DFT results

## magnesium antimonide (space group No. 43)
r²SCAN results
ΔE_f: -0.47 eV/atom
measured: Mg3Sb2 (P-3m1): formation enthalpy -71.7 kcal/mol (298 K)

## copper hydride (space group No. 216)
HSE06+D3 results
ΔE_f: 0.08 eV/atom
measured: CuH (P63mc): formation enthalpy 5.1 kcal/mol, or 0.111 eV/atom (298 K)